First-principles data

- Ga3InSe3S, Fe replacing Ga (next to 1 In, 1 S and 2 Se) in a sheet, 1 in every 12 substituted: HISS ionization potential 6.66 eV
- zirconium titanium sulfide ZrTiS4, ultrathin sheet: DFT-r2SCAN ionization potential 6.47 eV
- In4PAs3 (Pmn21), (100) surface, 10.7 Å film: DFT-r2SCAN ionization potential 5.15 eV
- ScAgSe2 (P-3m1), (10-10) surface, 6.7 Å film: DFT-r2SCAN ionization potential 5.70 eV
- TiS2I2, Sb replacing S (site 1 of 2) in a sheet, 1 in every 12 substituted: DFT-r2SCAN (remark: doubtful) ionization potential 5.42 eV
- (100)-oriented AlCaSiN3 surface (P21), thickness t = 14.7 Å: DFT-r2SCAN ionization potential 3.75 eV
- strontium lanthanum tin oxide SrLa2SnO6 (P21/c), (001) surface plane, thickness t = 6.0 Å: DFT-PBEsol ionization potential 5.36 eV
- AlB2N3 (P63/mcm), ultrathin sheet, thickness of 3 layers: N12 ionization potential 5.08 eV